1. LiMgTeI [P3m1]: PET-OMAD-S (machine-learned potential) elastic stiffness coefficient c44 7.43 GPa, isotropic Poisson ratio (VRH) 0.315, longitudinal sound velocity v_l (polycrystalline) 3.064 km s⁻¹, v_t (polycrystal) 1.591 km s⁻¹, Θ_D (elastic) 171.2 K
2. MgAg2PbS4 [P-42m]: PET-OMAD-S (machine-learned potential) elastic stiffness coefficient c44 24.11 GPa, isotropic Poisson ratio (VRH) 0.361, longitudinal sound velocity v_l (polycrystalline) 3.950 km s⁻¹, v_t (polycrystal) 1.840 km s⁻¹, Θ_D (elastic) 213.8 K
3. SrPd2Sb [R-3m]: PET-OMAD-S (machine-learned potential) elastic stiffness coefficient c44 17.35 GPa, isotropic Poisson ratio (VRH) 0.283, longitudinal sound velocity v_l (polycrystalline) 3.679 km s⁻¹, v_t (polycrystal) 2.025 km s⁻¹, Θ_D (elastic) 235.4 K
4. ScAuZnAl [F-43m]: HSE elastic stiffness coefficient c44 58.57 GPa, isotropic Poisson ratio (VRH) 0.346, longitudinal sound velocity v_l (polycrystalline) 4.376 km s⁻¹, v_t (polycrystal) 2.123 km s⁻¹, Θ_D (elastic) 276.0 K